DFT results

crystal	space group	system	theory	remark	result
amorphous InGaZnO4 of low density (4.75 g/cm³)	-	In atom (bonded to 4 O; 3.86 Å from the defect) at an O vacancy holding one H (charge +1; as H on metal; the missing O was bonded to 1 Ga and 3 Zn; nearest metals Ga at 1.7 Å, Zn at 2.0 Å, Zn at 2.3 Å, Zn at 2.6 Å and Ga at 3.8 Å)	HSE06 on r²SCAN geometries	such values missed their lab check, which had only other elements; a learned potential made the glass	¹¹⁵In quadrupolar coupling constant C_Q 170 MHz
hydroxylated m-ZrO$_{2}$($\bar{1}$11) with 4.5 × 10¹⁴ bridging OH/cm²	-	tetrakis(dimethylamido)hafnium adsorbed on a full inhibitor layer of ethanol (bound by EtOH + OH* → C2H5O* + H2O; 4.5 per nm²), at a gas pressure of 10 Pa, in a 1.33 nm² simulation cell	transition-state theory on r²SCAN+rVV10	not checked against measurements; with estimated vibrations	log10 of the equilibrium site occupancy (fraction of sites) by the intact molecule at 250 °C, neglecting reactions -9.8
a free-standing (11-20) film of 10 cation layers cut from wurtzite (P63mc) AlN	-	with 3 H2O taken up on each face per 27 Å² cell	one-shot HSE06 on r²SCAN+rVV10 orbitals and geometries	not checked against measurements	E − E(bulk P63mc wurtzite + free H$_{2}$O) at 0 K -352.5 meV per cation
HI* on Ni/Si-terminated NiSi(111)	-	-	detailed balance with unit sticking on r²SCAN+rVV10//rev-vdW-DF2	the same calculation in rev-vdW-DF2 missed its lab check on binding energies; some starts fell apart, so it may be short-lived	log₁₀ of the desorption rate coefficient in s⁻¹ at 200 °C 10.6; log₁₀ of the desorption rate coefficient in s⁻¹ at 300 °C 11.2; log₁₀ of the desorption rate coefficient in s⁻¹ at 400 °C 11.6
Si(100)-(2×1), with one Cl on each dimer atom	-	etch step (*Si)2(*SiCl)Si• + ClF3(g) → (*Si)2(*SiCl)SiF + ClF2(g) (the dangling bond taking F from ClF3), 1.18 nm² cell	rev-vdW-DF2//r²SCAN+rVV10	not checked against measurements; a structure isn't fully relaxed; other bonds change too	ΔE$_{rxn}$ with reactants and products at infinite separation -3.53 eV; desorption energy E$_{des}$ of the volatile product 2.15 eV
low-density a-SiO$_{2}$	-	one HF molecule, closest guest–host pair H···O at 1.67 Å, in one cell's bottleneck, bounded by a ring of 11 Si plus 11 O and centred 2.4 Å from the nearest atom of the glass without the guest	transition-state theory on r²SCAN+rVV10	not checked against measurements; the glass is a bond-switching model; may hold only below about 10^4 Pa; one of the path's saddles is unconfirmed, so the barrier may be too low; uncertain by an order of magnitude or more; a real film may be far more permeable	decadic logarithm of the gas permeability coefficient in mol·m⁻¹·s⁻¹·Pa⁻¹ for that cell at infinite dilution and 25 °C -12.8
hydroxylated monoclinic HfO$_{2}$($\bar{1}$11) surface (2.3 terminal OH/nm², 2.3 bridging OH/nm²)	-	C atom (bonded to O and Ru; one of 3 alike) of intact adsorbed tricarbonyl(2,3-dimethylbutadiene)ruthenium, at a coverage of 0.76/nm²	r²SCAN on r²SCAN+rVV10 geometries	less sure, as electrons probably drifted into a level that the hole pulls down	Q$_{Bader}$ of C (final state, incl. core-hole charge) 0.38 e; adsorbate Bader electron gain in the core-hole state (overstates charge transfer) 0.11
gas-phase ion-pair formation e⁻ + GaMe2(nPr) → GaMe(nPr)⁺ + CH3⁻ + e⁻	-	-	r²SCAN-D4//ωB97X-D3(BJ)	not checked against measurements	E$_{th}$ (thermochemical, 0 K) 8.92 eV
reaction cyclo[CH(SiCl)CHCHCHCH]* → (Cp)* + SiCl* on Co/Si-terminated CoSi$_{2}$(110)	-	-	r²SCAN+rVV10//rev-vdW-DF2	the same calculation in rev-vdW-DF2 missed its lab check	energy barrier for the surface reaction from the adsorbed initial state 0.82 eV
SiH$_{3}$Cl* → SiH$_{2}$Cl* + H* on the Si-terminated Mo$_{3}$Si(110) surface	-	-	rev-vdW-DF2	-	Si-H bond length in the transition state (breaking bond) 2.34 Å; imaginary frequency of the transition state (magnitude, rigid slab) 388 1/cm; q$_{Bader}$(ads) at the TS -0.59 e; ZPE difference between transition state and initial state -0.07 eV
aqueous [RuO(H2O)5]²⁺	-	octahedral, triplet	B3LYP-D4/C-PCM with no outer waters	-	Ru–O distance (terminal oxo) 1.739 Å; shortest ruthenium–water bond length 2.076 Å; longest Ru–OH2 bond length 2.196 Å
clean (110) surface of RuAl	-	C atom (bonded to 3 H and N; one of 3 alike) of intact adsorbed AlH3(NMe3), at a coverage of 1.00/nm²	r²SCAN ΔSCF on r²SCAN+rVV10 geometries	not checked against measurements; partly dissociated, with a bond stretched by over 18%; the hole is probably overscreened in this small cell; a charge-transfer final state, so the main line may lie higher	core-level C 1s binding-energy shift (relative to C bonded to 3 H and N in gaseous AlH3(NMe3), after adding the adsorbate-free surface's work function) -0.58 eV; final-state (screening) part of the C 1s shift (relative to C bonded to 3 H and N in gaseous AlH3(NMe3), after adding the adsorbate-free surface's work function) -1.40 eV
glassy Ga$_{2}$O$_{3}$	-	O vacancy holding one H (charge 0; as H on metal; the missing O was bonded to 3 Ga; nearest metals Ga at 1.6 Å, Ga at 1.8 Å, Ga at 2.0 Å, Ga at 3.2 Å and Ga at 3.4 Å)	LAK on r²SCAN geometries	not checked against measurements; a learned potential made the glass; this form is never the stable one in HSE06	In, Ga and H hyperfine-induced ESR width (SD of the full spectrum about its centre) 80.5 mT; standard deviation σ of the entire In, Ga and H hyperfine pattern in ESR after removing the nucleus with the largest contribution 62.9 mT; effective fraction of the ~180-atom cell over which the spin is delocalised (participation ratio) 0.048
amorphous In-Ga-Zn-O (In:Ga:Zn = 4:2:3)	-	O atom (bonded to 3 In and 1 Ga; to 2 In and 1 Ga without the defect; 2.43 Å from the defect) at interstitial H (charge -1; as H on metal; nearest metals In at 1.9 Å, Ga at 2.0 Å, Ga at 2.1 Å, Ga at 2.8 Å and Zn at 3.4 Å)	HSE06 on r²SCAN geometries	such values missed their lab check; a learned potential made the glass; usually not the lowest form at this charge	¹⁷O quadrupolar coupling constant C_Q -4.78 MHz
SiH$_{2}$I$_{2}$* → SiH$_{2}$I* + I* on C49 TiSi$_{2}$(021) (Si-terminated, a < c < b setting)	-	-	r²SCAN+rVV10//rev-vdW-DF2	not checked against measurements	reaction energy for separately adsorbed reactants and products -1.76 eV
wurtzite GaN	P6$_{3}$mc	niobium at the gallium position (Nb$_{Ga}$), total spin moment of 1 μB in the +1 charge state and 2 μB in the 0 charge state	r2SCAN	one charge would lose its carrier to a band; such energies were too low in their lab check	vertical absorption energy for exciting an electron from the defect at charge 0 to the conduction band 0.44 eV; E$_{em}$ for hole capture at q = 0 (vertical, if radiative) 1.92 eV